[PBE+D3(BJ)] monoclinic InSe: electron band mass = 0.22 m_e; vs expt.: InSe (phase not stated): electron mass = 0.143 m_e
[PW91] Zn2ZrTiO6 in C2/m: electron band mass = 1.18 m_e
[DFT-LDA] Ca2ZrTiO6 in I4/m (remark: doubtful): electron band mass = 0.90 m_e
[rev-vdW-DF2] BiSeI in Pnma: electron band mass = 0.27 m_e
[r2SCAN+rVV10] Tl6TaNbSe8 in P-43m: electron band mass = 1.16 m_e
[DFT (PBEsol)] LaSiGeTaO8 in I-4m2 (remark: doubtful): electron band mass = 2.00 m_e
[DFT (PBEsol)] CsRb3H4 in Pm-3m: electron band mass = 0.47 m_e
[revPBE] TiGeN2O in Cc (remark: doubtful): electron band mass = 2.12 m_e
[r2SCAN meta-GGA] Sn4Se7S in P1: electron band mass = 0.28 m_e
[DFT (PBEsol)] InS in P6_3/mmc, ultrathin sheet, 1 ML: electron band mass = 0.24 m_e
[PBE+D3(BJ)] Zn4SiGe3N8 in P1: electron band mass = 0.24 m_e
[DFT (PBE)] SnSiO4 in C2: electron band mass = 0.64 m_e
[optB88-vdW] ZrAsBr in P3m1, ultrathin sheet, thickness of 2 layers (remark: doubtful): electron band mass = 1.80 m_e
[DFT (PBE)] Sn3Ge3Se2STe3 in Cm (remark: doubtful: the gap is so narrow that the bands may be inverted): electron band mass = 0.13 m_e
[r2SCAN+rVV10] Sn4S6TeSe in R3m: electron band mass = 0.37 m_e
[DFT-LDA] Al6PAs2Sb3 in Pm: electron band mass = 0.27 m_e
[PBE+D3] Cs2SnGeBrCl5 in Pmmm: electron band mass = 0.15 m_e
[rev-vdW-DF2] BN in P-6m2: electron band mass = 0.85 m_e
[DFT (PBEsol)] Al6AsP5 in Cm (remark: doubtful): electron band mass = 0.31 m_e
[r2SCAN+D3(BJ)-ATM] ZnSn3O4 in I4mm, ultrathin sheet, thickness of 3 layers: electron band mass = 1.00 m_e
[r2SCAN+D4] HgMg3Zn2S4Se2 in Cm: electron band mass = 0.21 m_e
[r2SCAN meta-GGA] Li4AgCl3Br2 in Immm: electron band mass = 0.53 m_e
[DFT (PBE)] Ca6N2AsP in Pmn21: electron band mass = 0.42 m_e
[DFT (PBE)] Zn2Ge2AsP3 in C2: electron band mass = 0.07 m_e
[r2SCAN meta-GGA] YAl3F12 in Im-3m: electron band mass = 0.59 m_e
[r2SCAN+D3(BJ)] HfSSe in Cm (remark: doubtful): electron band mass = 0.55 m_e
[DFT (PBE)] Ba3SrO2I4 in Cm: electron band mass = 0.59 m_e
[DFT (PBE)] K2RbAu3Sb2 in R3m: electron band mass = 0.24 m_e
[r2SCAN+D3(BJ)] SnSSe in Pm, ultrathin sheet, 1 ML (remark: doubtful): electron band mass = 0.35 m_e
[DFT (PBEsol)] Cd2Zn2Se3Te in Cm (remark: doubtful: the gap is so narrow that the bands may be inverted): electron band mass = 0.06 m_e
[revTPSS] Li2CdSiO4 in C222_1: electron band mass = 0.46 m_e
[DFT (PBEsol)] Li2CO3 in P2_1/m: electron band mass = 1.62 m_e